Relaxed structures from a DFT study of interstitial H in amorphous In-W oxide (In:W = 14:1)

They can include metastable forms and reference structures, such as a clean host or a free molecule. Learned potentials proposed many of the starting structures, and made any amorphous part.

A periodic cell (HIn56O96W4, charge +1), relaxed in r2SCAN:
157
Lattice="12.7954 0 0 0 12.7954 0 0 0 12.7954" pbc="T T T"
O 8.293 0.267 0.197
O 1.544 1.527 0.228
O 5.066 12.665 0.256
O 6.754 2.752 0.352
O 0.27 8.319 0.512
O 0.36 4.728 0.68
O 4.084 9.909 0.723
O 9.755 10.238 0.688
In 1.748 9.754 0.844
In 5.096 4.464 1.065
In 1.411 6.567 1.072
O 5.589 6.778 1.127
O 3.996 2.56 1.172
In 11.215 8.799 1.24
In 0.376 0.221 1.341
In 6.609 0.878 1.313
O 7.938 5.087 1.296
In 1.826 3.249 1.439
O 2.973 5.092 1.496
O 10.922 0.301 1.561
H 10.46 1.18 1.642
O 9.611 2.618 1.691
In 11.368 3.904 1.697
O 9.693 7.407 1.688
In 7.922 10.627 1.809
O 1.979 11.539 1.806
In 7.629 7.053 1.938
O 2.514 8.136 2.02
In 4.322 11.561 2.034
In 4.685 8.374 2.146
O 12.774 2.442 2.252
O 6.389 11.908 2.49
In 8.002 3.529 2.664
O 11.551 10.426 2.707
O 7.026 8.915 2.761
O 3.514 0.318 3.174
O 5.274 4.215 3.17
O 12.032 8.026 3.213
O 6.722 1.833 3.309
In 4.4 2.169 3.288
O 11.342 5.039 3.376
O 8.848 11.699 3.429
O 0.154 12.783 3.445
O 4.027 9.899 3.534
O 2.49 3.158 3.596
In 3.223 5.186 3.598
In 10.3 6.823 3.582
In 10.778 12.325 3.58
O 1.416 6.336 3.853
O 4.154 7.075 3.886
In 2.304 8.244 4.126
In 1.98 12.008 4.101
O 8.235 6.66 4.151
O 1.069 9.965 4.22
In 12.722 1.893 4.292
W 12.025 9.615 4.333
In 7.396 12.557 4.598
O 10.724 1.332 4.667
O 8.415 3.751 4.682
O 10.123 8.839 4.819
In 7.969 8.708 4.943
In 12.693 5.573 5.027
O 5.425 12.306 5.006
In 5.217 10.219 5.203
O 11.518 11.091 5.205
In 6.595 2.942 5.39
O 0.276 3.534 5.427
O 4.563 2.265 5.513
O 6.036 8.313 5.55
O 1.67 0.966 5.578
In 5.216 6.45 5.563
O 10.775 6.353 5.663
O 7.353 10.622 5.743
In 2.441 3.035 5.772
O 3.328 4.979 5.757
O 12.364 8.43 5.894
O 3.092 11.363 5.853
In 8.819 5.365 6.003
O 7.843 1.338 6.166
O 6.35 4.849 6.209
O 2.357 8.664 6.304
In 4.294 0.372 6.447
In 9.957 1.952 6.474
O 8.858 7.689 6.787
W 10.73 8.122 6.763
O 10.315 3.967 7.014
O 0.561 5.607 7.077
W 2.684 10.115 7.296
O 4.64 10.133 7.338
O 10.553 9.75 7.441
O 11.899 1.505 7.48
O 4.572 6.673 7.544
In 1.047 0.592 7.601
In 12.416 3.763 7.577
In 2.577 5.723 7.618
O 1.597 2.937 7.713
O 1.301 11.201 7.747
In 6.808 10.823 7.856
O 5.829 12.764 7.886
O 8.158 5.354 8.036
O 3.216 0.771 8.198
In 5.839 4.928 8.326
O 11.132 7.23 8.296
O 8.464 11.946 8.381
In 7.536 1.123 8.469
O 9.429 1.962 8.653
O 6.872 8.952 8.678
O 6.486 3.033 8.857
In 8.163 7.302 8.901
In 4.926 8.235 8.874
O 3.761 4.377 8.968
O 2.929 9.42 8.976
In 10.056 10.855 9.148
In 9.462 4.095 9.151
O 2.444 6.756 9.375
In 2.546 2.545 9.516
In 11.386 1.293 9.601
O 11.597 3.535 9.621
In 4.687 0.195 9.694
O 0.865 0.999 9.731
O 6.31 6.492 9.736
O 11.705 11.951 9.745
O 9.533 8.727 9.826
O 12.461 8.8 10.011
O 9.698 6.094 10.201
O 5.607 11.164 10.233
W 11.218 7.527 10.302
O 6.748 0.919 10.49
In 1.687 8.202 10.571
O 12.379 6.233 10.71
O 4.218 2.045 10.764
In 3.119 5.344 10.826
In 0.879 11.881 10.761
O 4.58 8.383 10.937
In 6.211 2.988 10.986
O 1.701 3.812 10.98
O 9.155 11.177 11.026
O 3.064 12.29 11.028
O 8.306 3.774 11.054
In 12.51 4.265 11.418
O 1.922 10.023 11.52
In 4.13 10.38 11.488
In 7.187 11.922 11.482
O 10.594 1.253 11.55
O 5.073 4.864 11.771
In 5.823 6.956 11.768
In 8.761 9.183 11.841
O 2.36 6.848 12.042
O 10.641 7.969 11.98
In 9.015 5.535 12.195
O 7.838 7.291 12.289
In 9.059 2.324 12.444
In 10.449 12.11 12.449
In 3.469 1.073 12.495
O 10.646 4.237 12.511
O 12.566 11.754 12.554
O 7.075 10.174 12.681

A periodic cell (HIn56O96W4, charge +1), relaxed in HSE06:
157
Lattice="12.7954 0 0 0 12.7954 0 0 0 12.7954" pbc="T T T"
O 8.318 0.174 0.239
O 1.58 1.552 0.257
O 6.875 2.637 0.253
O 5.06 12.711 0.32
O 0.24 8.364 0.492
O 0.344 4.744 0.657
O 4.02 9.921 0.713
O 9.789 10.222 0.676
In 1.707 9.799 0.824
In 1.347 6.603 0.998
In 4.986 4.612 1.128
O 3.993 2.66 1.15
O 5.589 6.869 1.158
In 0.392 0.245 1.331
In 6.653 0.857 1.343
O 7.827 5.093 1.288
In 11.193 8.775 1.255
In 1.807 3.284 1.438
O 2.884 5.17 1.536
O 10.943 0.315 1.55
H 10.486 1.189 1.619
O 9.761 7.271 1.642
O 9.615 2.643 1.675
In 11.363 3.929 1.695
In 7.988 10.68 1.806
O 1.961 11.551 1.816
In 7.674 7.082 1.928
O 2.395 8.152 2.042
In 4.358 11.56 2.043
In 4.508 8.334 2.118
O 12.765 2.474 2.24
O 6.422 11.896 2.497
In 8.027 3.557 2.649
O 11.517 10.439 2.727
O 7.329 8.943 2.81
O 3.544 0.328 3.165
O 6.65 1.966 3.23
O 5.131 4.314 3.195
O 12.006 8.056 3.202
In 4.374 2.214 3.255
O 0.163 0.027 3.427
O 11.356 5.006 3.408
O 8.878 11.787 3.441
O 4.091 9.899 3.483
O 2.443 3.148 3.593
In 3.107 5.195 3.65
In 10.347 6.797 3.577
In 10.809 12.371 3.58
O 4.043 7.089 3.92
O 1.348 6.341 3.985
In 1.98 12.043 4.077
O 8.31 6.611 4.161
In 2.2 8.227 4.166
O 1.04 9.976 4.219
In 12.74 1.934 4.274
W 11.995 9.644 4.339
O 10.767 1.35 4.696
O 8.405 3.734 4.67
In 7.456 12.456 4.718
O 10.143 8.86 4.848
In 8 8.67 4.912
O 5.473 12.255 5.018
In 12.66 5.542 5.132
In 5.26 10.165 5.16
O 11.52 11.115 5.208
In 6.601 2.897 5.355
O 6.051 8.247 5.425
O 4.568 2.219 5.488
O 0.28 3.525 5.473
In 5.212 6.401 5.513
O 1.636 0.981 5.574
O 10.775 6.361 5.679
In 2.451 2.991 5.785
O 3.293 4.929 5.781
O 7.368 10.553 5.784
O 3.058 11.406 5.819
O 12.355 8.44 5.882
In 8.854 5.336 5.978
O 7.863 1.311 6.15
O 6.312 4.787 6.186
O 2.352 8.717 6.316
In 4.335 0.337 6.441
In 9.982 1.942 6.489
O 8.872 7.745 6.791
W 10.727 8.153 6.765
O 10.333 3.949 7.024
O 0.573 5.564 7.175
O 4.65 10.192 7.243
W 2.722 10.161 7.274
O 11.91 1.492 7.518
O 4.603 6.621 7.495
O 10.61 9.763 7.468
In 1.07 0.598 7.605
In 12.434 3.715 7.624
In 2.597 5.688 7.638
O 1.616 2.897 7.729
O 1.35 11.227 7.778
In 6.772 10.774 7.885
O 5.843 12.746 7.902
O 8.166 5.363 7.989
O 3.249 0.759 8.189
In 5.851 4.895 8.298
O 11.108 7.233 8.278
O 8.436 11.893 8.386
In 7.544 1.088 8.48
O 9.42 1.946 8.632
O 6.764 8.889 8.651
O 6.502 3.027 8.887
In 8.127 7.303 8.869
In 4.844 8.114 8.917
O 3.76 4.372 8.985
O 3.011 9.474 8.953
In 9.449 4.091 9.136
In 10.057 10.862 9.153
O 2.632 6.846 9.347
In 2.557 2.537 9.53
In 11.382 1.281 9.614
O 11.58 3.511 9.638
In 4.691 0.186 9.705
O 0.88 0.996 9.736
O 6.301 6.443 9.738
O 9.493 8.715 9.809
O 11.7 11.955 9.758
O 12.46 8.749 9.972
O 9.68 6.093 10.183
W 11.187 7.511 10.274
O 5.6 11.169 10.274
O 6.764 0.886 10.486
In 1.673 8.216 10.513
O 12.336 6.22 10.679
O 4.232 2.043 10.767
In 3.132 5.353 10.82
In 0.896 11.902 10.758
O 1.685 3.85 10.935
In 6.239 2.956 10.998
O 8.333 3.778 11.032
O 4.604 8.37 10.981
O 9.171 11.164 11.029
O 3.077 12.303 11.061
In 12.494 4.277 11.408
O 10.548 1.238 11.539
O 1.906 10.022 11.486
In 4.107 10.365 11.475
In 7.205 11.903 11.495
O 5.047 4.914 11.837
In 5.859 6.957 11.774
In 8.773 9.181 11.839
O 10.642 7.987 11.938
O 2.278 6.843 11.976
In 9.006 5.515 12.188
O 7.854 7.279 12.299
In 9.027 2.296 12.445
In 10.463 12.104 12.446
In 3.497 1.105 12.517
O 10.648 4.267 12.523
O 12.585 11.799 12.541
O 7.114 10.166 12.696

A periodic cell (HIn56O96W4, charge +1), relaxed in r2SCAN:
157
Lattice="12.7954 0 0 0 12.7954 0 0 0 12.7954" pbc="T T T"
O 1.632 1.573 0.2
O 7.082 2.43 0.23
O 0.191 8.153 0.185
H 6.125 9.828 0.172
O 5.137 12.697 0.328
O 8.292 12.536 0.45
O 9.798 9.95 0.64
O 0.358 4.795 0.67
O 4.548 9.896 0.667
In 1.108 9.979 0.788
In 11.09 8.354 1.002
In 1.382 6.602 1.146
O 4.08 2.661 1.204
O 5.509 6.907 1.166
In 0.403 0.276 1.258
In 5.11 4.632 1.277
O 11.1 0.219 1.357
In 6.718 0.773 1.433
In 1.868 3.3 1.388
O 9.717 6.671 1.436
O 7.288 4.958 1.487
O 2.941 5.161 1.613
In 11.405 3.904 1.716
O 2.053 11.555 1.714
O 9.6 2.788 1.763
In 8.118 10.75 1.815
In 7.59 6.993 1.915
In 4.287 8.322 2.027
O 2.18 8.37 2.013
In 4.32 11.522 2.011
O 0.045 2.482 2.181
O 12.082 10.273 2.253
O 6.391 11.778 2.596
O 7.625 8.911 2.729
In 7.994 3.53 2.772
O 11.781 7.95 2.969
O 3.548 0.309 3.171
O 6.652 1.875 3.332
In 4.342 2.198 3.328
In 10.767 12.77 3.349
O 0.229 0.103 3.401
O 5.06 4.272 3.41
O 8.9 11.965 3.395
O 11.446 4.909 3.484
In 10.3 6.609 3.516
O 3.925 9.892 3.532
O 2.371 3.11 3.66
In 3.04 5.176 3.714
O 1.296 6.428 3.902
O 3.964 7.114 3.884
W 11.97 9.682 3.978
O 8.304 6.549 4.137
In 1.984 12.035 4.067
In 0.131 2.033 4.243
In 2.203 8.323 4.225
O 1.001 10.042 4.248
In 7.372 12.503 4.646
O 10.876 1.564 4.653
O 10.159 8.894 4.717
O 11.328 11.162 4.685
O 8.425 3.683 4.792
In 8.013 8.672 4.84
In 5.254 10.146 5.101
O 5.388 12.248 5.062
In 12.698 5.589 5.173
O 6.053 8.213 5.308
In 6.561 2.906 5.445
In 5.14 6.397 5.508
O 1.701 1.013 5.636
O 4.537 2.23 5.58
O 0.337 3.579 5.553
O 12.368 8.459 5.603
O 10.776 6.386 5.651
O 7.359 10.56 5.696
O 3.227 5.023 5.84
In 2.49 3.039 5.91
O 2.894 11.443 5.949
In 8.886 5.349 5.996
O 7.849 1.295 6.176
O 6.244 4.803 6.226
In 9.982 1.993 6.444
In 4.263 0.331 6.49
O 2.273 8.728 6.46
W 10.785 8.271 6.567
O 8.92 7.862 6.715
O 10.333 3.994 7.064
O 0.54 5.645 7.235
O 4.655 10.185 7.171
O 10.749 9.858 7.363
W 2.725 10.188 7.385
O 11.897 1.495 7.513
O 4.549 6.694 7.513
In 1.063 0.619 7.639
In 12.426 3.744 7.665
In 2.556 5.797 7.734
O 1.606 2.94 7.825
In 6.763 10.789 7.807
O 8.136 5.412 7.947
O 5.825 12.74 7.918
O 11.197 7.322 8.143
O 1.382 11.259 8.122
O 3.243 0.79 8.264
In 5.824 4.904 8.323
O 8.442 11.872 8.358
In 7.555 1.074 8.465
O 9.427 1.948 8.616
O 6.765 8.917 8.615
In 8.107 7.338 8.759
O 6.626 3.075 8.919
O 3.771 4.403 9.01
In 4.848 8.134 8.976
In 9.368 4.061 9.133
O 3.174 9.582 9.054
In 10.045 10.825 9.125
O 2.563 6.896 9.498
In 11.36 1.278 9.62
In 2.562 2.506 9.605
In 4.713 0.159 9.748
O 11.589 3.503 9.673
O 6.314 6.454 9.726
O 9.507 8.701 9.707
O 0.844 0.996 9.772
O 11.638 11.939 9.805
O 9.767 6.043 10.021
W 11.213 7.452 10.046
O 12.325 8.863 10.08
O 5.614 11.134 10.341
O 6.8 0.884 10.48
O 12.5 6.263 10.53
In 0.93 11.778 10.575
O 4.284 2.036 10.798
In 3.214 5.323 10.885
In 1.458 8.004 10.868
O 1.749 3.835 11.028
O 4.69 8.345 11.035
O 9.122 11.062 11.049
In 6.321 2.962 11.057
O 8.368 3.909 11.104
O 3.075 12.263 11.066
In 12.558 4.309 11.393
In 3.994 10.292 11.432
O 10.391 1.134 11.485
O 1.888 9.918 11.53
In 7.194 11.92 11.517
In 8.762 9.075 11.744
In 5.848 6.846 11.788
O 10.499 7.671 11.822
O 5.118 4.807 11.889
In 9.256 5.688 12.14
O 2.484 6.754 12.182
O 7.822 7.235 12.322
In 10.521 12.003 12.434
In 3.556 1.079 12.549
In 9.19 2.427 12.516
O 10.715 4.195 12.487
O 12.721 11.606 12.465
O 7.07 10.05 12.721

A periodic cell (HIn56O96W4, charge +1), relaxed in HSE06:
157
Lattice="12.7954 0 0 0 12.7954 0 0 0 12.7954" pbc="T T T"
O 1.634 1.551 0.24
O 7.103 2.408 0.168
H 6.164 9.839 0.185
O 0.135 8.205 0.311
O 5.104 12.744 0.408
O 8.288 12.521 0.471
O 0.356 4.79 0.621
O 4.596 9.92 0.712
O 9.788 9.951 0.655
In 1.099 9.97 0.849
In 1.383 6.635 0.998
O 5.496 6.963 1.111
In 11.048 8.358 1.052
O 4.039 2.721 1.185
In 0.402 0.281 1.314
In 5.053 4.702 1.264
O 11.099 0.233 1.423
In 6.735 0.796 1.433
In 1.842 3.317 1.376
O 9.696 6.674 1.437
O 7.208 4.983 1.531
O 2.879 5.204 1.584
O 9.574 2.877 1.728
In 11.395 3.945 1.693
In 8.112 10.74 1.834
O 2.04 11.542 1.773
In 7.583 7.005 1.857
O 2.211 8.338 1.996
In 4.307 8.337 2.064
In 4.352 11.539 2.072
O 0.017 2.515 2.167
O 12.027 10.319 2.338
O 6.431 11.815 2.611
O 7.647 8.886 2.727
In 7.981 3.573 2.772
O 11.7 8 3.031
O 3.574 0.316 3.217
O 6.613 1.958 3.273
In 4.325 2.236 3.297
O 0.245 0.132 3.44
O 4.963 4.323 3.377
O 8.925 11.911 3.431
In 10.779 12.731 3.403
O 11.441 4.917 3.475
In 10.289 6.598 3.526
O 3.985 9.885 3.529
O 2.34 3.108 3.637
In 2.97 5.191 3.694
O 3.932 7.104 3.888
O 1.26 6.423 3.982
W 11.945 9.707 4.037
In 1.995 12.041 4.093
In 0.093 2.062 4.212
O 8.32 6.535 4.164
In 2.162 8.299 4.186
O 0.991 10.032 4.252
O 10.868 1.548 4.67
In 7.402 12.415 4.681
O 8.402 3.688 4.787
In 7.997 8.627 4.846
O 10.13 8.948 4.79
O 11.353 11.183 4.781
O 5.441 12.192 5.118
In 12.668 5.567 5.214
In 5.208 10.104 5.184
O 6.036 8.177 5.281
In 6.569 2.866 5.437
In 5.131 6.35 5.471
O 4.547 2.195 5.554
O 0.331 3.547 5.552
O 12.34 8.487 5.641
O 1.761 0.954 5.661
O 10.773 6.4 5.662
O 7.356 10.497 5.73
O 3.212 4.968 5.811
In 2.49 2.993 5.874
O 3.046 11.337 5.887
In 8.91 5.331 5.992
O 7.862 1.268 6.161
O 6.192 4.745 6.212
O 2.239 8.69 6.391
In 4.273 0.312 6.482
In 9.993 1.973 6.462
W 10.765 8.3 6.596
O 8.921 7.86 6.751
O 10.352 3.972 7.058
O 0.55 5.575 7.248
O 4.631 10.034 7.284
W 2.665 10.128 7.328
O 10.74 9.87 7.398
O 11.898 1.47 7.535
O 4.566 6.682 7.474
In 1.062 0.603 7.639
In 12.444 3.698 7.675
In 2.582 5.734 7.676
O 1.621 2.878 7.797
In 6.822 10.772 7.805
O 1.317 11.227 7.843
O 8.123 5.389 7.912
O 5.84 12.689 7.927
O 11.214 7.354 8.159
O 3.267 0.737 8.271
In 5.832 4.902 8.303
O 8.469 11.875 8.385
In 7.554 1.064 8.462
O 9.416 1.952 8.609
O 6.836 8.933 8.669
In 8.152 7.314 8.786
O 6.607 3.065 8.919
In 4.887 8.185 8.875
O 3.783 4.364 8.977
O 2.961 9.485 9.02
In 9.378 4.077 9.109
In 10.078 10.849 9.157
O 2.589 6.807 9.41
In 11.346 1.265 9.628
In 2.604 2.497 9.567
O 11.589 3.461 9.669
O 6.307 6.475 9.688
O 9.578 8.735 9.738
In 4.73 0.151 9.755
O 0.872 0.982 9.767
O 11.683 11.948 9.825
O 9.704 6.096 9.965
W 11.27 7.477 10.054
O 12.483 8.782 10.084
O 5.608 11.16 10.419
O 6.809 0.868 10.465
O 12.383 6.166 10.479
In 1.74 8.19 10.624
In 0.94 11.889 10.741
O 4.301 2.03 10.794
In 3.192 5.309 10.838
O 4.616 8.385 10.942
In 6.333 2.955 11.035
O 1.753 3.807 10.987
O 8.379 3.931 11.072
O 9.157 11.084 11.078
O 3.089 12.296 11.101
In 12.565 4.271 11.374
O 10.395 1.149 11.51
In 4.032 10.35 11.535
In 7.239 11.929 11.513
O 1.92 9.984 11.61
In 5.817 6.902 11.728
In 8.797 9.085 11.745
O 10.53 7.668 11.818
O 5.08 4.871 11.871
O 2.413 6.808 12.034
In 9.276 5.727 12.063
O 7.812 7.246 12.279
In 9.2 2.489 12.489
O 10.712 4.231 12.462
O 12.696 11.631 12.54
In 10.491 12.043 12.51
In 3.566 1.126 12.56
O 7.098 10.055 12.716

A periodic cell (HIn56O96W4, charge +1), relaxed in r2SCAN:
157
Lattice="12.7954 0 0 0 12.7954 0 0 0 12.7954" pbc="T T T"
O 1.659 1.524 0.205
O 7.082 2.415 0.19
H 6.151 9.846 0.217
O 0.134 8.219 0.285
O 5.167 12.696 0.381
O 8.319 12.542 0.5
O 0.34 4.845 0.592
O 4.597 9.915 0.716
O 9.799 9.944 0.661
In 1.095 9.984 0.872
In 1.387 6.661 0.994
O 5.507 6.942 1.119
In 11.053 8.341 1.063
O 4.066 2.71 1.188
In 0.401 0.305 1.333
In 1.852 3.33 1.279
In 5.082 4.686 1.26
O 9.741 6.6 1.44
O 11.094 0.216 1.457
In 6.748 0.803 1.469
O 7.246 4.966 1.507
O 2.888 5.203 1.543
In 11.367 4.026 1.62
O 9.592 2.876 1.721
O 2.023 11.562 1.823
In 7.602 6.989 1.88
In 8.135 10.742 1.851
O 12.778 2.535 2.01
O 2.206 8.358 2
In 4.318 8.326 2.071
In 4.368 11.526 2.093
O 12.02 10.331 2.365
O 6.447 11.813 2.642
O 7.663 8.881 2.729
In 8.017 3.578 2.796
O 11.714 7.98 3.041
O 3.591 0.328 3.202
O 6.619 1.978 3.296
In 4.329 2.252 3.311
O 4.958 4.359 3.389
In 10.796 12.71 3.444
O 0.259 0.252 3.502
O 11.489 4.837 3.499
In 10.318 6.544 3.54
O 3.982 9.871 3.538
O 8.949 11.849 3.492
O 2.289 3.097 3.601
In 2.93 5.182 3.663
O 3.916 7.086 3.862
O 1.239 6.438 3.959
In 12.749 2.261 4.057
O 8.316 6.506 4.135
W 11.949 9.7 4.067
In 1.995 12.071 4.112
In 2.178 8.313 4.203
O 0.999 10.042 4.284
O 10.809 1.61 4.617
In 7.401 12.367 4.729
O 8.473 3.636 4.815
O 10.125 8.944 4.796
O 11.386 11.189 4.839
In 7.988 8.622 4.855
O 5.416 12.188 5.127
O 6.022 8.144 5.241
In 5.182 10.086 5.233
In 12.691 5.599 5.256
In 6.602 2.819 5.448
In 5.152 6.284 5.397
O 4.566 2.221 5.551
O 0.343 3.54 5.561
O 10.762 6.373 5.662
O 12.349 8.447 5.654
O 2.014 0.85 5.756
O 3.211 4.949 5.783
O 7.329 10.464 5.787
In 2.476 2.967 5.854
O 3.091 11.206 5.876
In 8.856 5.331 6.011
O 7.881 1.228 6.178
O 6.298 4.745 6.168
In 9.982 1.99 6.449
O 2.22 8.587 6.444
In 4.2 0.32 6.468
W 10.754 8.279 6.604
O 8.902 7.807 6.751
O 10.358 3.986 7.075
O 0.563 5.583 7.282
W 2.628 10.076 7.342
O 4.625 6.622 7.432
O 4.623 9.928 7.351
O 10.72 9.863 7.397
O 11.902 1.45 7.512
In 1.065 0.582 7.655
In 12.445 3.687 7.681
In 2.614 5.733 7.66
O 1.616 2.858 7.798
O 1.259 11.198 7.762
In 6.767 10.755 7.891
O 5.816 12.691 7.907
O 8.111 5.365 7.958
O 11.217 7.336 8.165
O 3.251 0.714 8.326
In 5.851 4.888 8.277
O 8.454 11.864 8.387
In 7.553 1.049 8.458
O 9.428 1.935 8.619
O 6.836 8.899 8.728
In 8.152 7.294 8.818
O 6.589 3.03 8.883
In 4.86 8.137 8.871
O 3.781 4.343 8.97
In 9.396 4.061 9.125
O 2.9 9.536 9.081
In 10.067 10.841 9.165
O 2.704 6.86 9.381
In 11.347 1.242 9.627
In 2.604 2.482 9.583
O 11.597 3.45 9.666
O 6.29 6.444 9.713
O 9.584 8.73 9.741
In 4.745 0.156 9.754
O 0.856 0.979 9.789
O 11.69 11.92 9.844
O 9.726 6.081 9.982
W 11.287 7.48 10.071
O 12.488 8.812 10.076
O 5.638 11.14 10.373
O 6.819 0.877 10.48
O 12.449 6.182 10.463
In 1.746 8.202 10.615
O 4.311 2.038 10.811
In 3.223 5.312 10.829
In 0.948 11.875 10.765
O 4.616 8.389 10.95
In 6.319 2.97 11.03
O 1.781 3.8 11.034
O 8.351 3.916 11.068
O 9.141 11.093 11.087
O 3.11 12.291 11.114
In 12.576 4.276 11.352
O 10.412 1.135 11.521
In 4.043 10.349 11.519
O 1.921 9.991 11.641
In 7.215 11.942 11.556
In 5.818 6.908 11.742
In 8.787 9.092 11.744
O 10.541 7.661 11.829
O 5.1 4.85 11.872
O 2.422 6.811 12.017
In 9.251 5.707 12.072
O 7.82 7.253 12.306
O 10.701 4.211 12.4
In 9.179 2.452 12.491
In 10.499 12.028 12.524
In 3.608 1.097 12.576
O 12.699 11.629 12.57
O 7.093 10.062 12.741

A periodic cell (HIn56O96W4, charge +1), relaxed in HSE06:
157
Lattice="12.7954 0 0 0 12.7954 0 0 0 12.7954" pbc="T T T"
O 7.113 2.392 0.163
H 6.173 9.836 0.197
O 1.651 1.53 0.255
O 0.13 8.219 0.33
O 5.114 12.735 0.433
O 8.302 12.511 0.492
O 0.356 4.835 0.579
O 4.596 9.922 0.722
O 9.796 9.933 0.669
In 1.099 9.978 0.869
In 1.399 6.657 0.976
O 5.506 6.962 1.11
In 11.044 8.334 1.067
O 4.042 2.73 1.181
In 1.841 3.331 1.33
In 5.052 4.707 1.264
In 0.403 0.289 1.351
In 6.745 0.79 1.445
O 9.733 6.613 1.449
O 11.105 0.203 1.472
O 7.202 4.973 1.54
In 11.372 4.051 1.615
O 2.87 5.21 1.573
O 9.587 2.925 1.699
O 2.001 11.55 1.832
In 7.603 6.985 1.861
In 8.124 10.73 1.853
O 12.758 2.558 2.037
O 2.218 8.342 2.001
In 4.319 8.328 2.069
In 4.365 11.529 2.101
O 12.015 10.33 2.376
O 6.446 11.81 2.633
O 7.677 8.864 2.726
In 7.993 3.563 2.772
O 11.694 7.998 3.049
O 3.587 0.315 3.22
O 6.615 1.964 3.263
In 4.317 2.243 3.292
O 4.94 4.33 3.375
In 10.788 12.696 3.45
O 0.259 0.265 3.512
O 11.48 4.86 3.488
In 10.32 6.559 3.544
O 4.014 9.864 3.523
O 8.934 11.871 3.471
O 2.297 3.103 3.605
In 2.949 5.183 3.687
O 3.923 7.089 3.888
O 1.251 6.426 3.995
In 12.695 2.256 4.062
W 11.95 9.705 4.065
In 1.987 12.082 4.123
O 8.343 6.523 4.162
In 2.169 8.3 4.189
O 0.995 10.032 4.27
O 10.781 1.581 4.639
In 7.391 12.39 4.699
O 8.402 3.68 4.787
In 7.997 8.613 4.849
O 10.131 8.958 4.813
O 11.387 11.186 4.831
In 5.192 10.091 5.215
O 5.433 12.181 5.152
In 12.692 5.58 5.259
O 6.034 8.158 5.267
In 6.573 2.85 5.437
O 4.563 2.202 5.534
In 5.13 6.328 5.459
O 0.329 3.518 5.551
O 10.78 6.383 5.668
O 12.343 8.47 5.656
O 7.347 10.474 5.745
O 2.022 0.84 5.78
In 2.466 2.953 5.838
O 3.191 4.936 5.804
O 3.095 11.208 5.86
In 8.903 5.319 5.995
O 7.865 1.254 6.17
O 6.208 4.739 6.205
O 2.223 8.616 6.408
In 4.209 0.318 6.472
In 9.984 1.952 6.48
W 10.762 8.299 6.605
O 8.924 7.837 6.755
O 10.356 3.952 7.061
O 0.554 5.539 7.272
O 4.63 9.95 7.328
W 2.651 10.072 7.321
O 10.736 9.864 7.409
O 11.909 1.436 7.527
O 4.58 6.654 7.471
In 1.081 0.58 7.669
In 12.446 3.66 7.68
In 2.598 5.705 7.673
O 1.623 2.847 7.789
In 6.819 10.764 7.819
O 1.313 11.2 7.778
O 8.125 5.371 7.916
O 5.829 12.669 7.923
O 11.223 7.352 8.163
O 3.284 0.726 8.333
In 5.845 4.891 8.298
O 8.472 11.865 8.395
In 7.547 1.048 8.457
O 9.421 1.93 8.62
O 6.862 8.925 8.687
In 8.162 7.3 8.792
O 6.61 3.049 8.915
In 4.904 8.179 8.859
O 3.794 4.345 8.979
O 2.922 9.469 9.036
In 9.382 4.062 9.104
In 10.082 10.845 9.172
O 2.589 6.783 9.402
In 11.352 1.241 9.636
In 2.633 2.489 9.561
O 11.595 3.437 9.662
O 6.317 6.465 9.691
In 4.746 0.138 9.767
O 0.871 0.972 9.785
O 9.593 8.732 9.75
O 11.697 11.931 9.833
O 9.708 6.092 9.95
W 11.283 7.481 10.058
O 12.497 8.78 10.091
O 5.621 11.151 10.437
O 6.823 0.857 10.47
O 12.392 6.163 10.462
In 1.771 8.204 10.599
O 4.32 2.025 10.812
In 3.201 5.308 10.836
In 0.952 11.895 10.784
O 4.623 8.384 10.927
In 6.335 2.943 11.033
O 1.773 3.791 10.996
O 8.374 3.923 11.061
O 9.169 11.081 11.096
O 3.1 12.29 11.128
In 12.583 4.269 11.341
O 10.41 1.136 11.528
In 4.039 10.344 11.546
In 7.251 11.924 11.529
O 1.924 9.984 11.634
In 5.82 6.905 11.727
O 10.538 7.65 11.824
In 8.807 9.082 11.754
O 5.083 4.875 11.873
In 9.27 5.722 12.032
O 2.435 6.826 12.02
O 7.822 7.24 12.292
O 10.715 4.238 12.398
In 9.202 2.484 12.478
In 10.496 12.038 12.542
In 3.585 1.119 12.573
O 12.698 11.636 12.569
O 7.108 10.049 12.732
